Simulation summary

Within PBEsol, the strontium zinc oxide Sr2ZnO3 (Imm2, no. 44) (at the lattice parameters of Sr2CdO3) is found to have a theoretical energy gap of 1.6 eV. GaCd2NaSe3S (Cm, no. 8) was studied in WC (remark: doubtful: it includes the strain energy of another functional's geometry), where its heat of formation equals -0.7 eV per atom. Ca2Al3GaTe8 (Pm) was studied in rSCAN, where its theoretical direct gap E_g,dir equals 1.531 eV. Within PBEsol, intermetallic Zr2WIn (P4/mmm, no. 123) is found to have a volume per atom of 20 A^3/atom. Within LDA, intermetallic Mo3In (P4/mmm, no. 123) is found to have a theoretical energy gap of 0.0 eV. Within rev-vdW-DF2, the potassium gallium tin sulfide KGaSnS4 (I-4, no. 82) ((001)-plane biaxial strain: +1.5%) is found to have a volume per atom of 29 A^3/atom. Ga2In5Sb5As2 (R3m, no. 160) (P = 3 GPa) was studied in r2SCAN (remark: without LO-TO splitting), where its maximum zone-center phonon frequency (no LO-TO splitting) equals 232 cm⁻¹. As measured, FeTe (P4/nmm) has an ordered moment of 2.3 μB (for Fe, approximate). Within r2SCAN+SOC, the iron telluride FeTe (Fm-3m, no. 225) (remark: not the ground state) is found to have a D(E) averaged from about 0.2 eV below to about 0.2 eV above E_F of 2.351 states/eV per atom, a largest local magnetic moment (spin contribution) of 3.328 μ_B and a largest single-atom μ_orb (magnitude) of 0.166 μ_B. Within r2SCAN, the barium calcium magnesium telluride BaCaMgTe3 (Cmcm, no. 63) ((100)-plane biaxial strain: +1.5%) is found to have a volume per atom of 36 A^3/atom. the titanium nickel germanide TiNiGe (Pnma, no. 62) ((001)-plane biaxial strain: +1.5%) was studied in rev-vdW-DF2, where its volume per atom equals 14 A^3/atom. In3B2As5 (R3m, no. 160) was studied in r2SCAN, where its heat of formation equals 0.1 eV per atom. Within PET-OMat-S (machine-learned potential), Ti3NbAl2Ru6 (C2/m) is found to have a Hill-averaged shear modulus G_H of 104.0 GPa, a Young's modulus (Voigt–Reuss–Hill average) of 267.2 GPa, a maximum phonon frequency at Γ (simulation cell) of 316.9 cm⁻¹, a formation energy referenced to the P4/mmm phases of TiNbRu2 and TiAlRu2 of -60.57 meV per atom, a Poisson's ratio ν_H in the Hill approximation of 0.285 and a longitudinal wave speed c_L in a polycrystal of 6.362 km s⁻¹. Within HSE06, intermetallic TaPt3 (P4/mmm, no. 123) is found to have a theoretical energy gap of 0.0 eV. Sn5GeSi4C2 (Cm) (-1% biaxial strain in the (001) plane) was studied in HSE06, where its theoretical energy gap equals 0.0 eV. Within MACE-MPA-0 (machine-learned potential), Ga7P2As4Sb (R3m, no. 160) is found to have an elastic tensor component C44 of 29.99 GPa, a Poisson's ratio ν_H in the Hill approximation of 0.279, a Vickers hardness (empirical model) of 5.064 GPa, a longitudinal wave speed c_L in a polycrystal of 4.736 km s⁻¹, a transverse elastic wave velocity in the polycrystal of 2.622 km s⁻¹ and an elastic-constant Debye temperature T_D of 303.1 K. Within LDA, the iridium nickel germanide IrNi2Ge4 (R-3m, no. 166) is found to have a heat of formation of -0.3 eV per atom. Within HSE06, Zr4Mo4Al3Ga (Amm2) (+2.4% biaxial strain in the (001) plane) (remark: doubtful) is found to have an elastic strain energy of 19.69 meV per atom. GeSi5 (I-4m2, no. 119) (-2.4% uniaxial deformation along [001], cell otherwise fixed) was studied in HSE06, where its theoretical direct gap E_g,dir equals 0.902 eV. Within WC, Au3Na2KSbAs (R3m, no. 160) is found to have a volume per atom of 25 A^3/atom. VO2At (Cmcm, no. 63) was studied in LDA, where its magnetic moment per atom equals 0.2 Bohr magnetons per atom. Ca4Na4AsP3 (P-43m, no. 215) was studied in r2SCAN, where its average electron effective mass equals 0.61 m0. Within r2SCAN, Cs2SiAsP (Ima2, no. 46) is found to have an ε_∞ (isotropic average) of 5.288 and a mean long-wavelength refractive index of 2.300. PbCd3Se3S (Cm) was studied in PBEsol, where its volume per atom equals 29 A^3/atom. the actinium lutetium sulfide AcLuS3 (Cmcm, no. 63) was studied in PBEsol (remark: doubtful), where its ε_∞ (isotropic average) equals 7.212 and its mean long-wavelength refractive index equals 2.686.